Calculated properties

optB88-vdW//r²SCAN+rVV10 run on amorphous SiO2 with 4.1 OH per 100 Å² of surface, full inhibitor layer of 2,2,6,6-tetramethyl-3,5-heptanedione (enol) (bound by Hthd + OH* → C11H19O2* + H2O), surface cell area 1.45 nm², 1.4 molecules nm⁻² (remark: r2SCAN+rVV10 missed its lab check on layers' densities and losses; one patch of a glass that a learned potential made; the full layer is unfavourable at 200 °C and 100 Pa; the slab has a lower form) finished: mean per-molecule reaction energy (ΔE) = -0.32 eV, reaction energy of re-inserting the least stable molecule into the layer = -0.16 eV
DFT-r2SCAN run on InGaZnO4 in the amorphous state, O atom (neighbours Zn at 1.88 Å (which has 3 O), Zn at 1.98 Å (4 O), Zn at 2.05 Å (4 O), Zn at 2.12 Å (4 O); 2.34 Å from the defect) at an O vacancy (charge +2; the missing O was bonded to 2 In and 2 Zn; nearest metals Zn at 2.2 Å, In at 2.3 Å, In at 2.4 Å, Zn at 2.5 Å and Zn at 3.4 Å) (remark: such values missed their lab check; a learned potential made the glass) finished: ¹⁷O quadrupole coupling C_Q (eQV_zz/h) = 2.02 MHz, electric-field-gradient (EFG) asymmetry η = 0.63
rev-vdW-DF2 run on bare monoclinic HfO2(001), ordered monolayer of the thiol C18H38S (R-SH → RS* + H*, R = octadecyl, H* on a surface anion), 3.79 molecules per nm², 1 per cell (remark: not checked against measurements) finished: energy change per molecule on reaction of the gas with the uncoated surface (negative if energy is released) = -3.01 eV, energy change per unit area on reaction of the gas with the uncoated surface (negative if energy is released) = -11.4 eV/nm²